Simulation summary

| compound | space group | case | theory | specific surface energy [J m⁻²] |
|---|---|---|---|---|
| La8OsV7O32(-111) surface | No. 1 | - | r2SCAN meta-GGA | 0.5 |
| YRu3Si2 | P6/mmm | (11-21) surface | r2SCAN meta-GGA | 1.9 |